First-principles data

formula; symmetry; method; remark; d21 [pC/N]; d22 [pC/N]; d23 [pC/N]; d24 [pC/N]; d25 [pC/N]; d26 [pC/N]
CuO6WZn2; P1, No. 1; r2SCAN and HSE06; signs depend on the cell's orientation; -11.4; 1.5; 29.3; 18.0; -4.8; -9.4